Calculated properties

Ti₅NbIr₆ [Immm, orthorhombic], neutral vacant Ir site (Va(Ir)) (next to 5 Ir, 2 Nb and 6 Ti), calculated in a cell of 24 atoms by hybrid DFT (HSE06) => density of states within about 0.4 eV of the Fermi level 0.512 states/eV per atom
Ti₃Mo₂Ni [P4/mmm, tetragonal], Zr substituting for Ti (Zr(Ti)) (14-fold site), 16.7% Zr doping by DFT (PBEsol) => density of states within about 0.4 eV of the Fermi level 1.082 states/eV per atom
Mg₂HfGa₅ [C2/m, monoclinic], Sn substituting for Ga (Sn(Ga)) (next to 8 Ga and 4 Hf), 1/20 substitution by hybrid DFT (HSE06) => density of states within about 0.4 eV of the Fermi level 0.322 states/eV per atom
TiRu₂Ni₂Al₃ [Cm, monoclinic], Mo substituting for Ti (Mo(Ti)), 1/4 substitution by DFT (r2SCAN) => density of states within about 0.4 eV of the Fermi level 0.507 states/eV per atom
Ca₂Pd₉Bi [P4/mmm, tetragonal], neutral vacant Pd site (Va(Pd)) (site 2 of 4), calculated in a cell of 24 atoms by DFT (r2SCAN) => density of states within about 0.4 eV of the Fermi level 0.537 states/eV per atom
Hf₄TaMo₃Ge₄ [Pm, monoclinic] by BEEF-vdW => density of states within about 0.4 eV of the Fermi level 0.376 states/eV per atom, energy of mixing from HfMoGe and HfTaGe in the Pnma structure -21.93 meV/atom
Ca₃Cu₂Ni₂As₄ [P-3m1, trigonal], Hf substituting for Ca (Hf(Ca)) (next to 6 As and 6 Cu), 1/9 substitution by DFT (r2SCAN) => density of states within about 0.4 eV of the Fermi level 0.407 states/eV per atom
VMo₂TaS₈ [Pmm2, orthorhombic], neutral vacant S site (Va(S)) (next to 2 Mo and 1 V), calculated in a cell of 24 atoms by rVV10 => density of states within about 0.4 eV of the Fermi level 0.515 states/eV per atom
Ru3Ir [P-6m2], Ni substituting for Ru (next to 3 Ir and 9 Ru), 1 in 27 by DFT (PBEsol) => density of states within about 0.4 eV of the Fermi level 0.853 states/eV per atom
Y₃AlO [Pm-3m, cubic], Ta substituting for Y (Ta(Y)), 1/24 substitution by DFT (PBEsol) => density of states within about 0.4 eV of the Fermi level 0.549 states/eV per atom
Zr₂Ir₃PtSi₄ [P-4m2, tetragonal], neutral Ir-on-Zr antisite (Ir(Zr)), calculated in a cell of 40 atoms by DFT (r2SCAN) => density of states within about 0.4 eV of the Fermi level 0.384 states/eV per atom
Pt₇Cu₄ [P-1, triclinic] by hybrid DFT (HSE06) => density of states within about 0.4 eV of the Fermi level 0.581 states/eV per atom
CaRu2P2 [I4/mmm], neutral Ca vacancy, 25-atom cell by SOGGA => density of states within about 0.4 eV of the Fermi level 0.373 states/eV per atom
VRh₆Al [P4/mmm, tetragonal], neutral Al-on-vanadium antisite (Al(V)), calculated in a cell of 32 atoms by DFT (r2SCAN) => density of states within about 0.4 eV of the Fermi level 0.800 states/eV per atom
BaZnIn₆ [P4/mmm, tetragonal], neutral vacant Ba site (Va(Ba)), calculated in a cell of 32 atoms by r2SCAN+rVV10 => density of states within about 0.4 eV of the Fermi level 0.295 states/eV per atom
PtZn₇ [Fm-3m, cubic] by r2SCAN+rVV10 => density of states within about 0.4 eV of the Fermi level 0.221 states/eV per atom
Nb₁₀Si₇ [P-31m, trigonal], neutral vacant Nb site (Va(Nb)) (site 2 of 3), calculated in a cell of 34 atoms by HSEsol (remark: doubtful: the average over energy may be far from the value at the Fermi level itself, and can even change the other way) => density of states within about 0.4 eV of the Fermi level 0.381 states/eV per atom
Au₈Cu₄Bi [C2/m, monoclinic] by vdW-DF-C09 => density of states within about 0.4 eV of the Fermi level 0.357 states/eV per atom
V₂Pd [Fd-3m, cubic], neutral interstitial H atom (Hᵢ), calculated in a cell of 24 atoms by LAK => density of states within about 0.4 eV of the Fermi level 0.843 states/eV per atom
Sr₂PdZn [R3m, rhombohedral] by vdW-DF2 => density of states within about 0.4 eV of the Fermi level 0.651 states/eV per atom
Mo₃Ga₄ [Immm, orthorhombic] by HSE12s => density of states within about 0.4 eV of the Fermi level 0.409 states/eV per atom
Sc2PdCu [Fm-3m], neutral Pd vacancy, 32-atom cell by optB88-vdW => density of states within about 0.4 eV of the Fermi level 0.837 states/eV per atom
Pd₂Si [P31m, trigonal], As substituting for Si (As(Si)) (site 2 of 2), 1/9 substitution by vdW-DF-C09 => density of states within about 0.4 eV of the Fermi level 0.204 states/eV per atom
Ti4TaNb3C8 [C2/m], neutral Ta-on-Ti antisite (site 1 of 2), 48-atom cell by r2SCAN+SOC => density of states within about 0.4 eV of the Fermi level 0.301 states/eV per atom